| formula | symmetry | case | functional | surface formation energy [J m⁻²] |
|---|---|---|---|---|
| tetragonal YCu4Zn2 | I4/mmm | (101) facet, 11.6 Å film | GGA-PBEsol | 1.66 |
| alpha-silver aluminium oxide | - | (10-10) facet, 4.2 Å film | PET-MAD-S 1.6 (machine-learned potential) | 2.52 |